Calculated properties

Sc4Zr (C2/m), Hf substituting for Sc, 1 in 24
functional: HSE
remark: doubtful: it includes the strain energy of another functional's geometry
substitutional energy: 0.03 eV

Pd3Ag2Sn (P2/m), zinc-for-palladium substitution (Zn_Pd) (next to 6 Ag, 4 Pd and 2 Sn), site fraction 1/12
functional: PET-OMAD-S (machine-learned potential)
substitutional energy: 0.34 eV

Mo3C2Si (P63/mmc), rhenium-for-molybdenum substitution (Re_Mo) (6-fold site), site fraction 1/24
functional: GGA-PBEsol
substitutional energy: 1.57 eV

zircon-type LuVO4 (I41/amd), Ir substituting for V, 1 in 6
functional: GGA-PBEsol
substitutional energy: 8.79 eV

keatite (SiO2) (P43212), Cr substituting for Si (site 1 of 2), 1 in 12
functional: TM
remark: doubtful: it includes the strain energy of another functional's geometry
substitutional energy: 4.07 eV

ordered Ba0.5Sr0.5AgTeF (P4mm), sulfur-for-fluorine substitution (S_F), site fraction 1/8
functional: PET-MAD-S 1.6 (machine-learned potential)
substitutional energy: 4.73 eV

Cu3Au-type VIr3, copper-for-vanadium substitution (Cu_V), site fraction 1/8
functional: r²SCAN
remark: doubtful
substitutional energy: 2.45 eV

Ba2HgO2Br2 (C2/m), tellurium-for-bromine substitution (Te_Br), site fraction 1/8
functional: HSE
substitutional energy: 2.81 eV

α-SnS (Pnma), Rh substituting for Sn, 1 in 16
functional: MACE-MPA-0 (machine-learned potential)
substitutional energy: 1.52 eV

Sn3Ge4Se2Te5 (Cm), bismuth-for-tin substitution (Bi_Sn) (site 2 of 3), site fraction 1/9
functional: SevenNet-l3i5 (machine-learned potential)
substitutional energy: 0.03 eV

Cu2CdGeTe4 (I-42m), calcium-for-copper substitution (Ca_Cu), site fraction 1/8
functional: r²SCAN
substitutional energy: -1.71 eV

A15 Mo3Ge (Pm-3n), indium-for-molybdenum substitution (In_Mo), site fraction 1/24
functional: HSE
remark: doubtful: it includes the strain energy of another functional's geometry
substitutional energy: 2.99 eV